Computed values

crystal  symmetry  functional  bulk modulus B_0 [GPa]
Cu3Ge5P6  I-43m  r2SCAN+rVV10  82
LiMgIn3P4  I222, No. 23  r2SCAN+rVV10  65
CuCdGe3As5  Cc, No. 9  r2SCAN+rVV10  70
ZnBe3O4  I-42m, No. 121  r²SCAN  202